Simulation summary

amorphous SiO2 surface with an OH density of 4.1 nm⁻², reaction O-H* + MoOF4 → O-MoOF3* + HF at a full inhibitor layer of acetic acid (bound by AcOH + OH* → C2H3O2* + H2O; 3.4 per nm²), less one molecule per cell,, 10 Pa gas pressure, 1.45 nm² cell
functional: transition-state theory on rev-vdW-DF2//r²SCAN+rVV10
remark: not checked against measurements; one patch of a glass that a learned potential made; the slab has a lower form; with estimated vibrations
log10 of the rate constant from the adsorbed state in s⁻¹ at 400 °C: 5.7

amorphous Si3N4 film surface with NH2 and NH site densities of 4.3 and 4.3 nm⁻², respectively, reaction [CHO2]* + HfCl4 → Cl* + [CHO2]HfCl3 at a full inhibitor layer of HCOOH (bound by HCOOH + NH2* → CHO2* + NH3; 4.3 per nm²), 10 Pa gas pressure, 1.16 nm² cell
functional: transition-state theory on rev-vdW-DF2//r²SCAN+rVV10
remark: not checked against measurements; its edge-sharing tetrahedra may be unusually reactive; one patch of a glass that a learned potential made; the slab has a lower form; with estimated vibrations
log10 of the rate constant from the adsorbed state in s⁻¹ at 250 °C: -8.1

amorphous HfO2 with 6.7 OH per nm², reaction SnCl4 → SnCl3* + Cl*, 1.19 nm² cell, gas at 10 Pa
functional: transition-state theory on rev-vdW-DF2//r²SCAN+rVV10
remark: this method missed its lab check on sticking probabilities; one patch of a glass that a learned potential made
log10 of the rate constant from the adsorbed state in s⁻¹ at 250 °C: 4.0

amorphous Al2O3 surface with an OH density of 7.2 nm⁻², reaction MoCl5 → MoCl4* + Cl* at a full inhibitor layer of ethanol (bound by EtOH + OH* → C2H5O* + H2O; 5.4 per nm²), less one molecule per cell,, 10 Pa gas pressure, 1.11 nm² cell
functional: transition-state theory on optB88-vdW//r²SCAN+rVV10
remark: not checked against measurements; from a constrained structure, not a true saddle; one patch of a glass that a learned potential made; the slab has a lower form; the true top may be higher; with estimated vibrations
log10 of the rate constant from the adsorbed state in s⁻¹ at 400 °C: -2.8

bare Ru(0001), reaction Hf(OtBu)4 → Hf(OtBu)3* + OtBu* (Hf(OtBu)4 = tetrakis(tert-butoxo)hafnium) at a full inhibitor layer of butanal (bound by butanal → C4H7O* + ½ H2; 3.8 per nm²), 1.57 nm² cell, gas at 10 Pa
functional: transition-state theory on rev-vdW-DF2//r²SCAN+rVV10
remark: not checked against measurements; the inhibitors move aside, over an unknown barrier; with estimated vibrations
log10 of the rate constant from the adsorbed state in s⁻¹ at 250 °C: -20.4